{"formula": "Si(100)-(2×1), with one H on each dimer atom", "case": "etch step (*Si)2(*SiH)GeF + HF(g) + H2O(g) → (*Si)(*SiH)GeF2 + *SiH + H2O(g) (HF breaking the Ge-Si back bond, with H2O as the proton's relay; Ge in place of the reacting Si atom), 1.18 nm² cell", "xc": "transition-state theory on ωB97M-V//r²SCAN+rVV10", "remark": "r2SCAN+rVV10 missed its lab check on barriers", "log10 of the first-order rate constant in s⁻¹ for reaction of the adsorbed reactant at 25 °C": -21.8, "log10 of the first-order rate constant in s⁻¹ for reaction of the adsorbed reactant at 250 °C": -7.4, "log10 of the first-order rate constant in s⁻¹ for reaction of the adsorbed reactant at 600 °C": 0.2}
{"formula": "amorphous SiO2 with 4.1 OH/nm²", "case": "reaction O-H* + (O)2InMe* → (O)3In* + CH4 (later ligand exchange; following O-H* + InMe3 → O-InMe2* + CH4 and then O-H* + O-InMe2* → (O)2InMe* + CH4; the grafted In is bonded to two O of the surface), 1.45 nm² cell", "xc": "transition-state theory on ωB97M-V//r²SCAN+rVV10", "remark": "r2SCAN+rVV10 missed its lab check on barriers; may be largely strain; one patch of a glass that a learned potential made", "log10[k(100 °C)/s⁻¹], starting from the first state of the path": -6.9, "log10[k(200 °C)/s⁻¹], starting from the first state of the path": -2.8, "log10[k(300 °C)/s⁻¹], starting from the first state of the path": -0.2, "log10[k(400 °C)/s⁻¹], starting from the first state of the path": 1.7}
{"formula": "otherwise clean pseudomorphic Si0.5Ge0.5(001)-2×1 on Si (−2.0% in-plane strain)", "case": "reaction SiH2CH3* → SiH(CH3)* + H* (decomposition of an adsorbed fragment; the group's H moves to a surface Si atom that is three or more bonds from its site, and its Si atom bonds to a surface Ge atom that is two bonds from its site) at the two atoms of one dimer (Si-SiH2CH3 and Si-H), 2.36 nm² cell", "xc": "transition-state theory on rev-vdW-DF2//r²SCAN+rVV10", "remark": "r2SCAN+rVV10 missed its lab check on barriers; a spin crossing wasn't calculated; a state with two lone dangling bonds may have a lower, spin-polarized form; a structure isn't fully relaxed; one random arrangement of the alloy", "log10[k(400 °C)/s⁻¹], starting from the first state of the path": 4.9, "log10[k(600 °C)/s⁻¹], starting from the first state of the path": 6.7, "log10[k(800 °C)/s⁻¹], starting from the first state of the path": 7.9, "log10[k(1000 °C)/s⁻¹], starting from the first state of the path": 8.7}
{"formula": "H-terminated Ge(110) except at the reaction site", "case": "reaction Sb(CH3)3(g) → Sb(CH3)2* + CH3* (dissociative adsorption) at two bonded surface atoms (bare Ge and bare Ge), 1.36 nm² cell", "xc": "transition-state theory on HSE06-D3(BJ)//r²SCAN+rVV10 with a ωB97M-V cluster correction", "remark": "r2SCAN+rVV10 missed its lab check on barriers; a higher saddle may lie on the way", "log₁₀ of the first-order rate constant for reaction from the adsorbed state, in s⁻¹, at 300 °C": -1.7, "log₁₀ of the first-order rate constant for reaction from the adsorbed state, in s⁻¹, at 400 °C": 0.4, "log₁₀ of the first-order rate constant for reaction from the adsorbed state, in s⁻¹, at 500 °C": 2.0}
{"formula": "β-Si3N4(0001) with 6.0 NH2 and 6.0 NH per nm²", "case": "reaction N-SiHCl2* + NH3 → N-SiHCl(NH2)* + HCl (co-reactant's ligand exchange; following N-H* + SiHCl3 → N-SiHCl2* + HCl; the grafted Si is bonded to one NH of the surface), 1.50 nm² cell", "xc": "transition-state theory on r²SCAN+rVV10", "remark": "this method missed its lab check on barriers; the products lie above the transition state", "log₁₀ of the first-order rate constant for reaction from the adsorbed state, in s⁻¹, at 300 °C": 11.5, "log₁₀ of the first-order rate constant for reaction from the adsorbed state, in s⁻¹, at 400 °C": 11.9}